| Formula | System | Method | Remark | Resonant frequency of phonon–defect scattering [THz] |
|---|---|---|---|---|
| 4H-SiC | point defect Mn_Si, 4H polytype, quasi-cubic Si site, q = +1, spin moment 2 μB | PBEsol (partly with r2SCAN force constants) + T-matrix | not checked against measurements; the defect's scattering is probably a little low; a weak resonance can come from the cell's size; leaves out scattering by the defect's spin or reorientation; from a small supercell, whose images affect the defect strongly | 6.2 |